DFT results

junction between BaZrO3 and LaInO3, pseudomorphic on BaZrO3(001) by a dielectric-dependent hybrid + spin-orbit coupling -> valence-band offset (BaZrO3 minus LaInO3) -0.288 eV, calculated band gap E_g of BaZrO3 5.16 eV, calculated band gap E_g of LaInO3 4.64 eV